Crystal  Space group  Method  Magnetization M [μ_B/atom]
CaB3C3  R32  r2SCAN  0.0